{"compound": "HfO₂", "space_group": "P4₂/nmc", "system": "+2% uniaxial strain along [110]", "method": "DFT (r2SCAN)", "mean transverse normal strain [%]": -0.376}
{"compound": "K3ScCl6", "space_group": "R-3", "system": "+0.8% uniaxial strain along [0001]", "method": "hybrid DFT (HSE06)", "mean transverse normal strain [%]": -0.185}
{"compound": "SnSe₂", "space_group": "I-42d", "system": "-4.5% uniaxial strain along [110]", "method": "hybrid DFT (HSE06)", "mean transverse normal strain [%]": 0.954}
{"compound": "chalcopyrite MgSiP2", "space_group": "I-42d", "system": "-1% uniaxial strain along [110]", "method": "DFT (r2SCAN)", "mean transverse normal strain [%]": 0.365}
{"compound": "LaIrZn", "space_group": "P-6m2", "system": "+2.4% uniaxial strain along [1-100]", "method": "DFT (r2SCAN)", "mean transverse normal strain [%]": -1.148}
{"compound": "3R-NbSe₂", "space_group": "R3m", "system": "-1.5% uniaxial strain along [11-20]", "method": "r2SCAN+D3(BJ)", "mean transverse normal strain [%]": 0.340}
{"compound": "Sc₃Te₂Se", "space_group": "P-3m1", "system": "-4.5% uniaxial strain along [0001]", "method": "DFT (r2SCAN)", "mean transverse normal strain [%]": 1.654}
{"compound": "L10 CoPt", "space_group": "P4/mmm", "system": "+1.2% uniaxial strain along [110]", "method": "DFT (r2SCAN)", "mean transverse normal strain [%]": -0.460}
{"compound": "wurtzite BP", "system": "-1.2% uniaxial strain along [0001]", "method": "DFT (r2SCAN)", "mean transverse normal strain [%]": 0.051}
{"compound": "CaLa₂Ga₃", "space_group": "P4/mmm", "system": "+2.4% uniaxial strain along [001]", "method": "DFT (r2SCAN)", "mean transverse normal strain [%]": -0.974}
{"compound": "CrSiTe3", "space_group": "R-3", "system": "+1.6% uniaxial strain along [1-100]", "method": "r2SCAN+D3(BJ)", "mean transverse normal strain [%]": -0.427}
{"compound": "kagome FeGe", "system": "-2.4% uniaxial strain along [1-100]", "method": "DFT (r2SCAN)", "mean transverse normal strain [%]": 0.568}